Simulation summary

r²SCAN+rVV10 predicts that As1 Br1 Te1 (space group P3m1, No. 156) has an energy above hull of 0.0 meV/atom, a cohesive energy of 2.60 eV/atom, a density of 5.45 g/cm³ and a formation energy with spin-orbit coupling of -0.247 eV/atom.
r²SCAN with HSE06 band edges predicts that Mn substituting for Mg in bridgmanite (magnesium metasilicate) (space group Pnma, No. 62) (growth conditions most conducive to defect formation) has a formation energy with Fermi level in mid gap of 0.25 eV.
r²SCAN+rVV10 with HSE06 band edges gives Se on S's site in TlSbP2S6 (space group P21) (site 2a at 0.17 0.41 0.52, in the growth that favours it most) (remark: further charges may be stable) a formation energy with Fermi level in mid gap of -0.01 eV.
r²SCAN+U gives a (100)-oriented O32 Ta1 Ti15 surface (space group P-4m2, No. 115) (terminated by Ti4O8 over Ti4O8 and Ti3TaO8) a work function of 4.06 eV.
r²SCAN gives Au1 Gd1 Ni4 (space group F-43m, No. 216) a formation energy of -0.32 eV per atom.
HSE06 gives the (102) surface of BaMgBiF (space group P4/nmm) (ending in MgF over Bi, from the bulk band edges) an ionization potential of 3.81 eV.
r²SCAN with HSE06 band edges gives O substituting for F in Ba2 F6 Zn1 (space group I4/mmm, No. 139) (4c site (0, 0.5, 0)) a zero phonon line (electron capture at charge 0) of 4.83 eV, a relaxation energy (electron capture at charge 0) of 1.58 eV, a mean phonon energy (electron capture at charge 0) of 35 meV, a lower bound on the Huang Rhys factor (electron capture at charge 0) of 44.9, a classical barrier to nonradiative capture (electron capture at charge 0) of 1.66 eV and an emission peak if radiative (electron capture at charge 0) of 3.24 eV.
HSE06 gives interstitial H in alpha-MoO3 (space group Pnma) (remark: further charges may be stable) a transition level above valence band (+1/0) of 2.48 eV and a transition level below conduction band (+1/0) of 1.06 eV.
HSE06 predicts that the (310) surface of SbS2 (space group C2/m) (ending in S over Sb, from the bulk band edges) has an ionization potential of 5.63 eV.
r²SCAN predicts that a (110)-oriented Mg2 Nb2 O7 surface (space group C2/m, No. 12) (terminated by O over O and Mg, from the bulk band edges) has an ionization potential of 8.00 eV.
r²SCAN with HSE06 band edges gives N substituting for O in ordered Ba0.25Sr0.75O (space group Cmmm, No. 65) (4i, frac. coords. 0 0.26 0, growth conditions minimizing the defect's E_form) a formation energy with Fermi level in mid gap of 1.16 eV.
r²SCAN with HSE06 band edges gives K on Cs's site in CsOH·2H2O (space group Pca21) (site 4a at 0.15 0.4 0.39, in the growth that favours it most) a formation energy with Fermi level at valence band top (charge +1) of -1.57 eV and a formation energy with Fermi level at valence band top (charge 0) of 0.24 eV.
r²SCAN predicts that a neutral vacant Mg site in In1 Mg1 Y1 (space group P-62m, No. 189) (Mg-rich) has a formation energy of 1.55 eV.
r²SCAN predicts that a (001)-oriented C2 N3 Zr8 surface (space group C2/m, No. 12) (terminated by a half-occupied layer of N over Zr) has a work function of 3.74 eV.
HSE06 gives a vacant K site in alpha-potassium bifluoride (space group I4/mcm, No. 140) (remark: further charges may be stable) a transition level above valence band (0/-1) of 1.30 eV and a transition level below conduction band (0/-1) of 8.10 eV.
r²SCAN predicts that a (0001)-oriented AlB2-type holmium diboride surface (terminated by a half-occupied layer of Ho over 2 B) has a tensile surface stress averaged over directions of 3.9 N/m.
HSE06 predicts that the (100) surface of Y2CuO4 (space group Cmce) (ending in half a plane of CuO2 over Y, from the bulk band edges) has an electron affinity of 4.02 eV.
r²SCAN predicts that the (100) surface of rock-salt YbS (space group Fm-3m) (ending in YbS over YbS) has a tensile surface stress averaged over directions of 0.9 N/m.
HSE06 predicts that Mg on Zn's site next to a vacancy of Zn in wurtzite ZnO (space group P63mc) (remark: shallow levels aren't counted) has a highest stable charge of 1 e and a lowest stable charge of -2 e.
r²SCAN with HSE06 band edges gives Pr substituting for Sr in F2 O3 Sr2 Ti1 (space group P4/nmm, No. 129) (2c position, (x, y, z) = (0.25, 0.25, 0.4), growth chemical potentials minimizing the defect's E_form) (remark: further charges may be stable) a formation energy with Fermi level at valence band top (charge +1) of -2.95 eV.
r²SCAN predicts that vacancy-mediated Mo diffusion on the Au sublattice in Au (gold) (space group Fm-3m, No. 225) (fcc) has a migration barrier (in all three dimensions) of 1.16 eV, a top of the highest hop in which the guest moves of 1.16 eV, an activation energy of diffusion of 1.55 eV, a vacancy formation energy of 0.46 eV and a solute-vacancy binding energy (positive if they attract) of 0.07 eV.
r²SCAN gives a (100)-oriented C15 uranium dialuminide surface (terminated by U over 2 Al) a work function of 3.11 eV.
r²SCAN with HSE06 band edges predicts that Mg substituting for Sm in Li3 Sb2 Sm1 (space group P-3m1, No. 164) (growth conditions most conducive to defect formation) has a formation energy with Fermi level in mid gap of 0.63 eV.
r²SCAN with HSE06 band edges gives N substituting for Te in Cd1 Cu2 Se3 Si1 Te1 (space group Cm, No. 8) a transition level above valence band (0/-1) of 0.06 eV and a transition level below conduction band (0/-1) of 1.32 eV.